Calculated properties

Crystal; Symmetry; Theory; Remark; E_mix (ref. Zr2Ni and Zr2Fe, both I4/mcm) [meV atom⁻¹]
NiFe3Zr8; P422; AM05; doubtful: it includes the strain energy of another functional's geometry; 6.758